Computed values

rutile germanium dioxide, v_Ge–W_Ge complex, at the energy minimum of the migration path / r2SCAN (remark: not checked against measurements) / lowest eigenvalue of the elastic dipole tensor in charge state -2, with the Fermi level at the VBM (positive for lattice expansion) 6.4 eV / elastic dipole P_mid (intermediate eigenvalue, positive for outward expansion of the crystal), charge -2, EF = VBM 18.6 eV / P_max(q = -2, EF = E_VBM), largest eigenvalue of the elastic dipole tensor (positive = expansion) 18.8 eV
monoclinic gallium oxide, C_O–Be_Ga complex, global-minimum configuration found for each charge state / r2SCAN (remark: not checked against measurements) / lowest eigenvalue of the elastic dipole tensor in charge state +1, with the Fermi level at the VBM (positive for lattice expansion) -0.2 eV / elastic dipole P_mid (intermediate eigenvalue, positive for outward expansion of the crystal), charge +1, EF = VBM 3.4 eV / P_max(q = +1, EF = E_VBM), largest eigenvalue of the elastic dipole tensor (positive = expansion) 9.7 eV